Simulation summary

* Ca1 Mg1 Sr1 in I4mm, No. 107: DFT (r2SCAN) interband contribution to ε_2 at 3 eV 3.9, interband contribution to ε_2 at 5 eV 2.1
* La2Pt3GaGe4 in P-4m2: DFT (r2SCAN) interband contribution to ε_2 at 3 eV 14, interband contribution to ε_2 at 5 eV 8.2
* Al4 Sc3 Ti1 in P4/mmm, No. 123: DFT (r2SCAN) interband contribution to ε_2 at 0.5 eV 18, interband contribution to ε_2 at 0.75 eV 20, interband contribution to ε_2 at 1 eV 25, interband contribution to ε_2 at 1.25 eV 27, interband contribution to ε_2 at 1.5 eV 32, interband contribution to ε_2 at 2 eV 27
* Al2 Ga1 Pt5 in Pbam, No. 55: DFT (r2SCAN) interband contribution to ε_2 at 0.5 eV 24, interband contribution to ε_2 at 0.75 eV 23, interband contribution to ε_2 at 1 eV 29, interband contribution to ε_2 at 1.25 eV 35, interband contribution to ε_2 at 1.5 eV 37, interband contribution to ε_2 at 2 eV 28